1. Sn$_{2}$Si$_{3}$C$_{2}$Ge$_{3}$ (space group No. 1): PBE density of states N(E) averaged over approximately E$_{F}$ ± 0.4 eV 0.127 states/eV per atom
2. In$_{4}$FeMnO$_{8}$ (space group No. 216): PBEsol (remark: not the ground state; doubtful) density of states N(E) averaged over approximately E$_{F}$ ± 0.4 eV 0.232 states/eV per atom, spin polarisation of the electronic states near the Fermi level -89.87 %
3. InFe$_{3}$C (space group No. 221), Al incorporated on the In sublattice (Al$_{In}$), Al doping level: 25%: WC density of states N(E) averaged over approximately E$_{F}$ ± 0.4 eV 0.991 states/eV per atom, spin polarisation of the electronic states near the Fermi level -38.74 %, total magnetization of the cell 12.16 Bohr magnetons, maximum atom-resolved spin moment 1.071 Bohr magnetons
4. CoNiSi4 (space group Pmmn): PBE density of states N(E) averaged over approximately E$_{F}$ ± 0.4 eV 0.202 states/eV per atom
5. Ni$_{2}$CoSi$_{6}$ (space group No. 69): LDA density of states N(E) averaged over approximately E$_{F}$ ± 0.4 eV 0.165 states/eV per atom
6. NbTaN (space group No. 157): r2SCAN density of states N(E) averaged over approximately E$_{F}$ ± 0.4 eV 0.375 states/eV per atom
7. TaZr$_{2}$C (space group No. 194), O incorporated on the C sublattice (O$_{C}$), O doping level: 25%: PBE density of states N(E) averaged over approximately E$_{F}$ ± 0.4 eV 0.829 states/eV per atom
8. Nb$_{5}$TaN$_{6}$ (space group No. 189): PBE density of states N(E) averaged over approximately E$_{F}$ ± 0.4 eV 0.198 states/eV per atom
9. SnO (space group No. 59), Ga incorporated on the Sn sublattice (Ga$_{Sn}$), doped with 6.25% gallium and biaxially strained by -1.6% in the (100) plane: LDA (remark: doubtful) density of states N(E) averaged over approximately E$_{F}$ ± 0.4 eV 0.101 states/eV per atom
10. MoWReO$_{9}$ (space group No. 156): PBEsol density of states N(E) averaged over approximately E$_{F}$ ± 0.4 eV 0.138 states/eV per atom
11. Bi$_{2}$CuAgLi$_{4}$ (space group No. 160), neutral Li-on-Ag antisite defect (Li$_{Ag}$), supercell size: 32 atoms: PBE density of states N(E) averaged over approximately E$_{F}$ ± 0.4 eV 0.094 states/eV per atom
12. W$_{3}$Nb$_{2}$ (space group No. 139), neutral W vacancy (V$_{W}$) (next to 4 Nb and 4 W), supercell size: 25 atoms: r2SCAN density of states N(E) averaged over approximately E$_{F}$ ± 0.4 eV 0.647 states/eV per atom
13. Mo$_{5}$Nb$_{3}$N$_{8}$ (space group No. 25), neutral N vacancy (V$_{N}$) (site 1 of 4), supercell size: 32 atoms: PBE density of states N(E) averaged over approximately E$_{F}$ ± 0.4 eV 0.374 states/eV per atom
14. Ta4Co6RhCu (space group Cm): PBEsol density of states N(E) averaged over approximately E$_{F}$ ± 0.4 eV 1.273 states/eV per atom, spin polarisation of the electronic states near the Fermi level -8.01 %, maximum atom-resolved spin moment 0.883 Bohr magnetons
15. AlNb$_{6}$SiC$_{4}$ (space group No. 187), neutral Al vacancy (V$_{Al}$), supercell size: 48 atoms: PBE density of states N(E) averaged over approximately E$_{F}$ ± 0.4 eV 0.412 states/eV per atom
16. L10 NiCu: PBEsol (remark: doubtful) density of states N(E) averaged over approximately E$_{F}$ ± 0.4 eV 1.101 states/eV per atom
17. TaNb$_{2}$CN$_{2}$ (space group No. 107), P incorporated on the N sublattice (P$_{N}$) (next to 2 Nb and 4 Ta), 1 in every 10 substituted: r2SCAN density of states N(E) averaged over approximately E$_{F}$ ± 0.4 eV 0.367 states/eV per atom
18. SrCuSb (space group P63/mmc), Sc substituting for Sr, 12.5% Sc: r2SCAN density of states N(E) averaged over approximately E$_{F}$ ± 0.4 eV 0.366 states/eV per atom
19. NiRuSi (space group No. 6), neutral Si-on-Ru antisite defect (Si$_{Ru}$) (site 1 of 4), supercell size: 24 atoms: r2SCAN density of states N(E) averaged over approximately E$_{F}$ ± 0.4 eV 0.558 states/eV per atom
20. Al$_{2}$CoRh (space group No. 123): PBEsol density of states N(E) averaged over approximately E$_{F}$ ± 0.4 eV 0.381 states/eV per atom, spin polarisation of the electronic states near the Fermi level 9.13 %, polycrystalline shear modulus in the Voigt-Reuss-Hill approximation 115.6 GPa, E$_{Hill}$ 291.3 GPa, C11 319.1 GPa, C12 146.2 GPa
21. Zn$_{2}$CdPdSc$_{2}$ (space group No. 38): PBE (remark: doubtful: the average over energy may be far from the value at the Fermi level itself, and can even change the other way) density of states N(E) averaged over approximately E$_{F}$ ± 0.4 eV 0.809 states/eV per atom
22. InAl (space group No. 166), Si incorporated on the In sublattice (Si$_{In}$), 1 in every 16 substituted: PBEsol (remark: doubtful: the k-mesh, or the interpolation on it, may be too coarse) density of states N(E) averaged over approximately E$_{F}$ ± 0.4 eV 0.335 states/eV per atom
23. VTiHf$_{2}$N$_{4}$ (space group No. 10): r2SCAN density of states N(E) averaged over approximately E$_{F}$ ± 0.4 eV 0.289 states/eV per atom, maximum atom-resolved spin moment 1.647 Bohr magnetons
24. TiNbSi4 (space group Pmma), Ga substituting for Si (site 1 of 4), 12.5% Ga: PBEsol (remark: doubtful: the average over energy may be far from the value at the Fermi level itself, and can even change the other way) density of states N(E) averaged over approximately E$_{F}$ ± 0.4 eV 0.320 states/eV per atom
25. RuTiSr$_{2}$O$_{6}$ (space group No. 123): PBE density of states N(E) averaged over approximately E$_{F}$ ± 0.4 eV 0.377 states/eV per atom
26. Mg5Ge (space group R32), Cd substituting for Mg (next to 3 Ge and 9 Mg), 1 in 20: PBE (remark: doubtful) density of states N(E) averaged over approximately E$_{F}$ ± 0.4 eV 0.452 states/eV per atom
27. InNbSe2Te2 (space group P2/m, no. 10), substitutional S impurity at the Te site (S(Te)), 1 out of 8: PBE+D3(BJ) (remark: doubtful: the average over energy may be far from the value at the Fermi level itself, and can even change the other way) density of states N(E) averaged over approximately E$_{F}$ ± 0.4 eV 0.453 states/eV per atom
28. PdPt$_{7}$GeSi$_{7}$ (space group No. 6), neutral Ge-on-Pt antisite defect (Ge$_{Pt}$) (site 3 of 5), supercell size: 32 atoms: r2SCAN density of states N(E) averaged over approximately E$_{F}$ ± 0.4 eV 0.269 states/eV per atom
29. ReWTa$_{2}$S$_{8}$ (space group No. 25), neutral Ta vacancy (V$_{Ta}$) (site 2 of 2), supercell size: 24 atoms: rev-vdW-DF2 density of states N(E) averaged over approximately E$_{F}$ ± 0.4 eV 0.537 states/eV per atom
30. Pb$_{3}$In$_{3}$Na$_{2}$ (space group No. 47): PBEsol density of states N(E) averaged over approximately E$_{F}$ ± 0.4 eV 0.502 states/eV per atom
31. Al$_{2}$VTi$_{3}$C$_{2}$ (space group No. 156), N incorporated on the C sublattice (N$_{C}$) (next to 3 Ti and 3 V), N doping level: 12.5%: LDA density of states N(E) averaged over approximately E$_{F}$ ± 0.4 eV 0.466 states/eV per atom
32. BiSb$_{3}$ (space group No. 225): revPBE (remark: doubtful) density of states N(E) averaged over approximately E$_{F}$ ± 0.4 eV 0.621 states/eV per atom